Simulation summary

| Formula | Symmetry | System | Method | Remark | Result |
|---|---|---|---|---|---|
| baddeleyite-type hafnium oxide | - | lutetium–carbon complex (Lu_Hf–C_O), charge 0, spin 1/2, on the O site with 3 Hf at a mean 2.08 Å, about C1 symmetry, nucleus: C with 1 O at 1.47 Å and 2 Hf at 2.14 to 2.22 Å, part of the defect and with the most spin | r2SCAN on HSE06 geometries | - | net spin on the atom (in its Voronoi cell) 0.717 electrons |
| monoclinic ZrO2 | P21/c | Ga on Zr's site next to Si on Zr's site, charge 0, spin 1/2, about C1 symmetry, nucleus: Si with 4 O at 1.64 to 1.66 Å, part of the defect, 2.88 Å from the atom with the most spin | HSE06 | a lower, rearranged state exists | net spin on the atom (in its Voronoi cell) -0.005 electrons; net s spin on the atom (in its PAW sphere) -0.002 electrons; net p spin on the atom (in its PAW sphere) -0.004 electrons; net d spin on the atom (in its PAW sphere) 0.001 electrons |
| 4H-silicon carbide | - | titanium–carbon complex (Ti_Si–C_Si), 4H polytype, charge -1, spin 1/2, on the quasi-cubic site of Si and the quasi-cubic site of Si, about C1 symmetry, nucleus: C with 3 Si at 1.84 to 1.85 Å and 1 Ti at 2.10 Å, 2.1 Å from the atom with the most spin | r2SCAN on HSE06 geometries | - | net spin on the atom (in its Voronoi cell) 0.002 electrons |